Calculated properties

Ti (P63/mmc, hexagonal), self-supporting film (orientation (10-10), thickness 1.78 nm), 14 atomic layers, both surfaces Ti-terminated and cleaved 0.85 Å above the next layer, T = 300 K, transport along [0001] by r²SCAN (remark: not checked against measurements; magnetic here, unlike the bulk, perhaps spuriously; functionals differ widely on its moments; the density wasn't fully converged; its bands differ slightly from the self-consistent ones) -> ballistic conductance per width G/W at -0.2 eV relative to the Fermi level 10.5 G₀/nm, ballistic conductance per width G/W at -0.1 eV relative to the Fermi level 11.7 G₀/nm, ballistic conductance per width G/W at +0.1 eV relative to the Fermi level 14.0 G₀/nm, ballistic conductance per width G/W at +0.2 eV relative to the Fermi level 17.0 G₀/nm
RhSi (Pnma), free-standing 0.93 nm thick (010) film, 6 atomic layers, 300 K, current along [001] by PBEsol + non-self-consistent spin-orbit coupling on rescaled r²SCAN geometries (remark: not checked against measurements) -> ballistic conductance per width G/W at -0.2 eV relative to the Fermi level 2.83 G₀/nm, ballistic conductance per width G/W at -0.1 eV relative to the Fermi level 2.20 G₀/nm, ballistic conductance per width G/W at +0.1 eV relative to the Fermi level 2.26 G₀/nm, ballistic conductance per width G/W at +0.2 eV relative to the Fermi level 2.58 G₀/nm
N1 Ta1 (Fm-3m, cubic), self-supporting film (orientation (100), thickness 2.2 nm), 10 atomic layers thick, [001] transport direction, T = 300 K by PBEsol on rescaled r²SCAN geometries (remark: not checked against measurements) -> ballistic conductance per width G/W at -0.2 eV relative to the Fermi level 27.5 G₀/nm, ballistic conductance per width G/W at -0.1 eV relative to the Fermi level 27.7 G₀/nm, ballistic conductance per width G/W at +0.1 eV relative to the Fermi level 26.3 G₀/nm, ballistic conductance per width G/W at +0.2 eV relative to the Fermi level 26.4 G₀/nm
N1 Zr1 (Fm-3m, cubic), self-supporting film (orientation (110), thickness 1.78 nm), 11 atomic layers thick, [001] transport direction, T = 300 K by RPBE on rescaled r²SCAN geometries (remark: not checked against measurements) -> ballistic conductance per width G/W at -0.2 eV relative to the Fermi level 17.6 G₀/nm, ballistic conductance per width G/W at -0.1 eV relative to the Fermi level 18.5 G₀/nm, ballistic conductance per width G/W at +0.1 eV relative to the Fermi level 20.2 G₀/nm, ballistic conductance per width G/W at +0.2 eV relative to the Fermi level 20.9 G₀/nm